transition-state theory on optB88-vdW//r2SCAN+rVV10 predicts that RuO4 adsorbed on a full inhibitor layer of butyl(dimethylamino)dimethylsilane (bound by SiMe2(nBu)(NMe2) → SiC8H20N* + ½ H2; 1.3 per nm²) on clean Cu(111) (lateral cell area: 1.48 nm²) (remark: not checked against measurements; with estimated vibrations) has a Arrhenius activation energy of molecular desorption (250 °C) of 3.18 eV, a log10 of the rate constant of molecular desorption in s⁻¹ (150 °C) of -20.9, a log10 of the rate constant of molecular desorption in s⁻¹ (250 °C) of -13.7 and a log10 of the rate constant of molecular desorption in s⁻¹ (350 °C) of -8.7. transition-state theory on r2SCAN+rVV10 gives the reaction [C4H9S]* + Hf(NMe2)4 → NMe2* + [C4H9S]Hf(NMe2)3 (Hf(NMe2)4 = tetrakis(dimethylamido)hafnium) at a full inhibitor layer of butanethiol (bound by BuSH → C4H9S* + ½ H2; 5.3 per nm²) on (110) face of tungsten with a half monolayer of atomic oxygen adsorbed in threefold hollow positions (2×1 periodicity) (in-plane cell area 1.70 nm², pressure of the gas 10 Pa) (remark: not checked against measurements; an inhibitor lifts off the surface, over an unknown barrier; from a constrained structure, not a true saddle; with estimated vibrations) a log10 of the prefactor of the reaction from the adsorbed state in s⁻¹ (250 °C) of 8.1 and a log10 of the rate constant of the reaction from the adsorbed state in s⁻¹ (250 °C) of -51.8. r2SCAN+rVV10 predicts that the reaction O-H* + RuO4 → O-RuO3(OH)* at a full inhibitor layer of (dimethylamino)dimethyl(octyl)silane (bound by SiMe2(nOct)(NMe2) + H* → SiC10H23* + C2H7N; 2.8 per nm²) on a-SiO₂ slab with 4.1 surface OH per nm² (lateral cell area: 1.45 nm²) (remark: not checked against measurements; one patch of a glass that a learned potential made; the slab has a lower form) has a reaction energy (from the separated reactants to the adsorbed products) of 1.03 eV. ωB97M-V//r2SCAN+rVV10 gives the reaction MoO2(acac)* + H2 → MoHO2* + Hacac on amorphous TiO2 with 4.1 OH per nm², carrying the product of O-H* + MoO2(acac)2 → O-MoO2(acac)* + Hacac (1.46 nm² cell) (remark: not checked against measurements; one patch of a glass that a learned potential made; the precursor's own reaction is doubtful) a reaction energy (from the separated reactants to the adsorbed products) of 0.50 eV, a reaction energy (from the separated reactants to the separated products) of 1.86 eV and a desorption energy of the gaseous product of 1.36 eV. optB88-vdW//r2SCAN+rVV10 predicts that the reaction HfCp(NMe2)3 → Hf(C5H5)(NMe2)2* + NMe2* (HfCp(NMe2)3 = (cyclopentadienyl)tris(dimethylamido)hafnium) on bare amorphous HfO2 (1.19 nm² cell) (remark: r2SCAN+rVV10 missed its lab check on barriers; crowded by its periodic images; one patch of a glass that a learned potential made) has an activation barrier (from the adsorbed state) of 0.24 eV. optB88-vdW//r2SCAN+rVV10 gives the reaction O-H* + Ru(EtCp)2 → O-Ru(EtCp)* + EtCpH (Ru(EtCp)2 = bis(ethylcyclopentadienyl)ruthenium) at a full inhibitor layer of butylphosphonic acid (bound by BuPO3H2 + OH* → PC4H10O3* + H2O; 3.4 per nm²), less one molecule per cell, on a-MoO₃ surface (4.1 OH nm⁻²) representing the native oxide of molybdenum (lateral cell area: 1.46 nm²) (remark: not checked against measurements; a spectator ligand has slipped on or left its metal; a structure isn't fully relaxed; one patch of a glass that a learned potential made; the reference layer relaxed to a lower form) a reaction energy (from the separated reactants to the adsorbed products) of 0.74 eV. RPBE//r2SCAN+rVV10 predicts that the reaction Mo(CO)6 → Mo(CO)5* + CO on θ-TaN(0001) slab with a complete layer of NH sitting where the next N atoms would be (lateral cell area: 0.89 nm²) (remark: r2SCAN+rVV10 missed its lab check on barriers; a structure isn't fully relaxed; its electronic state is in doubt) has an activation barrier (from the adsorbed state) of 1.52 eV and a transition-state energy (relative to the separated reactants) of 1.79 eV. r2SCAN+rVV10 gives the reaction [C8H18O3P]* + Ru(tmm)(CO)3 → [C8H18O3P]Ru(tmm)(CO)2* + CO (Ru(tmm)(CO)3 = tricarbonyl(trimethylenemethane)ruthenium) at a full inhibitor layer of octylphosphonic acid (bound by OctPO3H2 → PC8H18O3* + ½ H2; 5.7 per nm²), less one molecule per cell, on clean Ru(0001) (lateral cell area: 1.57 nm²) (remark: not checked against measurements; from a constrained structure, not a true saddle; the reference layer relaxed to a lower form) a transition-state energy (relative to the separated reactants) of 4.27 eV and an activation barrier (from the adsorbed state) of 4.86 eV. transition-state theory on optB88-vdW//r2SCAN+rVV10 predicts that the reaction MoO2Cl2 → MoO2Cl* + Cl* at a full inhibitor layer of 3-hexyne (bound by hexyne + H* → C6H11*; 2.8 per nm²), less one molecule per cell, on wurtzite CoO(0001) with 5.7 bridging OH per nm² (a model of cobalt's native oxide) (1.40 nm² cell, gas at 10 Pa) (remark: not checked against measurements; a lower path may exist; a surface atom is drawn up, over an unknown barrier; from a constrained structure, not a true saddle; the rate leaves out the wait in a deeper state, so may be far too fast; the reference layer relaxed to a lower form; the top may be a constrained point on the way into the layer; this method nearly closes the oxide's gap; with estimated vibrations) has a log10 of the rate constant of the reaction from the adsorbed state in s⁻¹ (400 °C) of -1.3. transition-state theory on rev-vdW-DF2//r2SCAN+rVV10 gives the reaction C4H3S* + H2 → thiophene + H* at a full inhibitor layer of thiophene (bound by thiophene → C4H3S* + ½ H2; 3.9 per nm²) on bare TiN(100) (1.78 nm² cell, gas at 10 Pa) (remark: r2SCAN+rVV10 missed its lab check on layers' densities and losses; other bonds change too) a log10 of the net rate per site in s⁻¹, ignoring competing reactions (150 °C) of -3.2, a log10 of the net rate per site in s⁻¹, ignoring competing reactions (250 °C) of -2.2, a log10 of the net rate per site in s⁻¹, ignoring competing reactions (350 °C) of -1.5 and a log10 of the net rate per site in s⁻¹, ignoring competing reactions (450 °C) of -1.0. ωB97M-V//r2SCAN+rVV10 predicts that the reaction Ru(C5H5)Et(CO)2* + H2 → RuHEt(CO)2* + CpH on amorphous Si3N4 with 4.3 NH2 and 4.3 NH per nm², carrying the product of RuCpEt(CO)2 → RuC9H10O2* (with new covalent bonds) (lateral cell area: 1.16 nm²) (remark: not checked against measurements; its edge-sharing tetrahedra may be unusually reactive; one patch of a glass that a learned potential made; the reference surface relaxed to a lower form; the slab has a lower form) has an activation barrier (from the adsorbed state) of 2.20 eV, a transition-state energy (relative to the separated reactants) of 2.08 eV, a reaction energy (from the separated reactants to the adsorbed products) of 1.25 eV, a reaction energy (from the separated reactants to the separated products) of 2.05 eV and a desorption energy of the gaseous product of 0.79 eV. transition-state theory on optB88-vdW//r2SCAN+rVV10 predicts that the reaction O-H* + Hf(NEtMe)4 → O-Hf(NEtMe)3* + HNEtMe (Hf(NEtMe)4 = tetrakis(ethylmethylamido)hafnium) on amorphous-like RuO₂ layer on Ru(0001) with 3.8 surface OH per nm² (modelling Ru's native oxide) (in-plane cell area 1.57 nm², pressure of the gas 10 Pa) (remark: not checked against measurements; a lower, reacted state exists; assumes that the by-product leaves before the product settles; its electronic state is in doubt; one patch of a glass that a learned potential made; with estimated vibrations) has a Arrhenius activation energy of desorption of the gaseous product (250 °C) of 1.43 eV and a log10 of the rate constant of desorption of the gaseous product in s⁻¹ (250 °C) of 1.2.